Simulation summary

compound & system & method & remark & result \\
\hline
C_Si near the 4H-SiC(0001)/Al$_{2}$O$_{3}$ interface & in 4H-SiC at a depth of 0.6 Å from its C-face (000$\bar{1}$) interface with Al$_{2}$O$_{3}$ (no. 2), 4 C in the site's first shell & r2SCAN & one site in one model; a metastable level in HSE06; includes a wider rearrangement of the stack; the same calculation in HSE06 missed its lab check & (+2/-1) charge transition level above the VBM of 4H-SiC 1.06 eV; (+1/0) charge transition level above the VBM of 4H-SiC 1.42 eV; (0/-1) charge transition level above the VBM of 4H-SiC 0.62 eV \\
fluorinated (110)-oriented rutile SnO$_{2}$ with a surface fluorine concentration of 9.3 atoms nm⁻² & reaction Sn* + 4 F* + 2 H(Me2amd)(g) → Sn vacancy + SnF2(Me2amd)2(g) + 2 HF(g) (Me2amd = N,N'-dimethylacetamidinate) at a top Sn atom (originally bonded to 5 O and 1 F), 1.29 nm² surface cell & r2SCAN+rVV10 & this method missed its lab check on which materials etch; sensitive to the slab's thickness & total reaction energy per atom removed 5.20 eV \\
In-Zn-O in the amorphous phase (In:Zn at. ratio 5:1) & In atom (neighbours O at 2.10, 2.16, 2.16, 2.21, 2.22 and 2.35 Å; nearest metal In at 2.95 Å; 2.31 Å from the defect) at an O vacancy (charge +2; the missing O was bonded to 4 In; nearest metals In at 2.3 Å, In at 2.7 Å, In at 2.7 Å, In at 2.9 Å and In at 3.5 Å) & r2SCAN ΔSCF & not checked against measurements; a learned potential made the glass; includes a lasting rearrangement of the glass; without the cell's charged background, about 0.2 eV higher per unit of positive charge & E$_{B}$(In 3d) − ⟨E$_{B}$(In 3d, defect-free film)⟩ 0.03 eV \\
GaSb (F-43m) with S on 3.12% of the Sb sites (5.5×10²⁰ cm⁻³) & periodic array of neutral dopants, at the undoped r2SCAN+rVV10 lattice, no spin-orbit coupling & LAK on r2SCAN geometries & not checked against measurements & number of conduction electrons per impurity atom 1 \\